Bi1 In1 Se3, two-dimensional crystal by PBE+D4 (remark: doubtful) => electron affinity (EA) 4.99 eV
Ge2PBr, sheet, -2% biaxial strain in its plane by HSEsol => electron affinity (EA) 4.11 eV
Bi3SbS6, sheet by PBEsol (remark: doubtful) => electron affinity (EA) 5.34 eV
Mg1 O4 Sn3, two-dimensional crystal, +1.5% biaxial strain in its plane by RPBE+D3(BJ) (remark: doubtful) => electron affinity (EA) 1.86 eV
Sc2 Te3, two-dimensional crystal by PBEsol => electron affinity (EA) 4.82 eV
Al1 Br6 Cr1, two-dimensional crystal, on the lattice of CrFeBr6 by PBE => electron affinity (EA) 4.87 eV
S1 Se1 W1, two-dimensional crystal, +3.2% biaxial strain in its plane by HSE06@PBE (remark: doubtful) => electron affinity (EA) 3.58 eV
Mo1 S2 Se2 W1, two-dimensional crystal by PBE+rVV10L (remark: doubtful) => electron affinity (EA) 3.74 eV
Pt1 Se2, two-dimensional crystal by HSE06 => electron affinity (EA) 4.20 eV
Cd1 O2 Pb1, two-dimensional crystal by HSE06 (remark: doubtful) => electron affinity (EA) 2.14 eV
MoSe2, sheet by HSE06 => electron affinity (EA) 3.84 eV
Bi1 Br1 O1, two-dimensional crystal by rev-vdW-DF2 => electron affinity (EA) 5.03 eV
Cl6 Mn1 Ni2, two-dimensional crystal by PBEsol+U => electron affinity (EA) 4.36 eV
SnMgO2, sheet, +1.5% uniaxial strain along a shortest lattice vector by PBE (remark: doubtful) => electron affinity (EA) 1.28 eV
Bi1 Ge1 Sb1 Te4, two-dimensional crystal, +1.5% uniaxial strain along a shortest lattice vector by r2SCAN (remark: doubtful: the k-points may have missed a band edge, or a crossing of bands) => electron affinity (EA) 4.30 eV
Ga1 In1 Se2, two-dimensional crystal by LDA => electron affinity (EA) 4.35 eV
Ge1 I2, two-dimensional crystal by PBEsol => electron affinity (EA) 3.74 eV
CuF2, sheet by PBE => electron affinity (EA) 6.85 eV
Hf1 S4 Zr1, two-dimensional crystal, +1.5% biaxial strain in its plane by MS2 => electron affinity (EA) 5.11 eV
Se4 Ti1 Zr1, two-dimensional crystal, +1% biaxial strain in its plane by MS2 => electron affinity (EA) 5.37 eV
MgCdCl4, sheet by PBE => electron affinity (EA) 3.79 eV
O1 Pb1, two-dimensional crystal, +0.75% biaxial strain in its plane by PBE0 => electron affinity (EA) 1.41 eV
Mo1 Se4 W1, two-dimensional crystal, +2.4% uniaxial strain along a shortest lattice vector, other dimensions held by HSE06@PBE => electron affinity (EA) 3.40 eV
Pt1 S1 Se1, two-dimensional crystal by HSE06@PBE (remark: doubtful) => electron affinity (EA) 4.35 eV
In1 Sb1 Se1 Te2, two-dimensional crystal, on the lattice of BiSbSeTe2 by HSE06@PBE (remark: doubtful) => electron affinity (EA) 4.23 eV
GeSb2Se2Te2, sheet, -0.75% uniaxial strain along a shortest lattice vector by rVV10 (remark: doubtful) => electron affinity (EA) 5.58 eV
S1 Se1 Zr1, two-dimensional crystal by HSE06 (remark: doubtful) => electron affinity (EA) 4.88 eV
Cd1 Mo1 O6 Te1, two-dimensional crystal, +3% uniaxial strain in its plane, at right angles to a shortest lattice vector, other dimensions held by PBE0@PBE => electron affinity (EA) 3.91 eV
CdSn3O4, sheet by PBEsol (remark: doubtful) => electron affinity (EA) 2.76 eV
Bi1 Sb1 Te3, two-dimensional crystal, +1.5% biaxial strain in its plane by LDA => electron affinity (EA) 4.77 eV
Ge1 Sb1 Sc1 Se4, two-dimensional crystal by LDA (remark: doubtful) => electron affinity (EA) 5.40 eV
Ga1 Se1, two-dimensional crystal by LDA => electron affinity (EA) 3.87 eV